Calculated properties

Crystal	Space group	System	lab value	Theory	Theoretical band gap [eV]
zirconium disulphide	P-3m1, #164	biaxially strained by -2.25% in the (0001) plane	unstrained ZrS2 (P-3m1): band gap = 1.7 eV	HSE06@PBE	1.40
Hf2SSe2Te	P3m1, #156	P3m1 configuration, 10% heteroatomic pairs	-	DFT (PBE)	0.00
SnSi5	P3m1, #156	biaxially strained by -1.2% in the (0001) plane	-	hybrid DFT (HSE06)	0.58
hexagonal lanthanum sesquioxide	-	-	band gap = 5.9 eV	DFT (r2SCAN)	4.24